Simulation summary

Ni3Si4 in C2/m | GAM | volume: 11.7 Å^3/atom
ZrAg2In in Fm-3m, (110) face, t_film = 7.1 Å | r²SCAN | surface formation energy: 1.25 J m-2
Ti2PS2 in R-3m, sheet, 3 layers | r²SCAN+D3(BJ) | electronic DOS in a window of about ±0.2 eV centered on the Fermi energy: 0.466 states/eV per atom
Mn3AlTe6 in P1, Sb substituting for Te (next to 5 Mn), 1 in 18 | GGA-PBEsol | electronic DOS in a window of about ±0.4 eV centered on the Fermi energy: 0.572 states/eV per atom | spin polarisation of the electronic states near the Fermi level: -12.45 % | total spin magnetic moment of the cell: 28.31 Bohr magnetons | max. atomic spin moment ms: 3.475 Bohr magnetons
hexagonal YGaO3 in P63cm, point defect Sc_Y (site 1 of 2), substitution level 1/6 | HSE12 | computed largest spacing between adjacent energy levels near the Fermi level: 5.285 eV | computed E_gap (HOMO-LUMO): 5.285 eV
BaSr2Al2SnO9 in P-3m1 | r²SCAN | formation enthalpy: -2.72 eV/atom
chalcopyrite ZnGeAs2 in I-42d, In substituting for Ge, 1 in 10 | GGA-PBEsol | computed E_gap (HOMO-LUMO): 0.000 eV
PtPd3Cu3 in R-3 | EAM (force field) | bulk elastic modulus: 151 GPa
Fe5Co6Al in C2/m | PET-OMat-S (machine-learned potential) | volume: 11.6 Å^3/atom
In4N2AsSb in Pmm2, P substituting for As, 1 in 4 | GGA-PBEsol | electronic DOS in a window of about ±0.4 eV centered on the Fermi energy: 0.236 states/eV per atom
Mg3NiIn3Ge2 in P-62m, (10-10) face, t_film = 18.8 Å | r²SCAN+rVV10 | work function: 4.04 eV
Mg2Cd3S3Se2 in R3m, (11-20) face, t_film = 4.1 Å | PBEsol+D3 | electron affinity (EA): 3.32 eV